First-principles data

| compound | space group | method | shear modulus [GPa] | E [GPa] |
|---|---|---|---|---|
| MgPtTe | F-43m, no. 216 | r2SCAN+rVV10 | 29 | 79 |
| MnFe5Ge2 | I4/mmm, no. 139 | DFT (r2SCAN) | 70.3 | 182 |
| CrMnAlSi3 | Amm2 | DFT (r2SCAN) | 167 | 391 |
| vacancy-ordered double perovskite Cs2SnCl6 | - | DFT (r2SCAN) | 7 | 17 |
| TlPbI3 | Cmcm, no. 63 | r2SCAN+rVV10 | 7 | 19 |
| NaNi3Te2O12 | P-3, no. 147 | DFT (r2SCAN) | 47 | 121 |
| Ni2CoTe2 | R-3m | DFT (r2SCAN) | 42 | 107 |
| SiF4 | I-43m, no. 217 | DFT (r2SCAN) | 4 | 10 |
| cubic BaCl2 | - | r2SCAN+rVV10 | 13 | 36 |
| zinc-blende GaBi | F-43m | r2SCAN+rVV10 | 24 | 61 |
| Sc3HfH8 | Cmmm, no. 65 | DFT (r2SCAN) | 74 | 182 |
| Co7Rh | Fm-3m, no. 225 | DFT (r2SCAN) | 101 | 261 |